DFT results

ErAgGe (space group P-62m), n-type carriers by HSE06 hybrid DFT -> Seebeck coefficient at 300 K and a carrier concentration of 1e+18 cm⁻³ -19 μV/K, Seebeck coefficient at 300 K and a carrier concentration of 1e+19 cm⁻³ -19 μV/K, Seebeck coefficient at 300 K and a carrier concentration of 1e+20 cm⁻³ -19 μV/K, Seebeck coefficient at 300 K and a carrier concentration of 1e+21 cm⁻³ -14 μV/K
manganese(II) sulfate (MnSO4) (space group Cmcm) by r2SCAN+U -> isochoric specific heat capacity (298 K) 0.654 J/(g K)
KCuHfS3 (space group Cmcm), valence-band holes by r2SCAN + SOC (remark: The undoped crystal's own electrons and holes change the coefficient by 10 μV/K or more up to 10¹⁸ per cm³ at 900 K, and the second set's often at heavier doping and lower temperature too. Those values hang on the gap, and on giving electrons and holes the same relaxation time. r2SCAN usually makes a gap too narrow. HSE06 gives these bands a gap of 1.64 eV) -> Seebeck coefficient at 900 K and a carrier concentration of 1e+18 cm⁻³ 389 μV/K, Seebeck coefficient at 900 K and a carrier concentration of 1e+19 cm⁻³ 442 μV/K, Seebeck coefficient at 900 K and a carrier concentration of 1e+20 cm⁻³ 250 μV/K, Seebeck coefficient at 900 K and a carrier concentration of 1e+21 cm⁻³ 80 μV/K
magnesium selenide (MgSe) (space group R3m) by r2SCAN and r2SCAN+rVV10 (remark: signs depend on the cell's orientation) -> linear electrooptic coefficient r33 (ionic term) 1.11 pm/V, linear electrooptic coefficient r13 (ionic term) -0.45 pm/V, linear electrooptic coefficient r22 (ionic term) 0.19 pm/V, linear electrooptic coefficient r51 (ionic term) -0.39 pm/V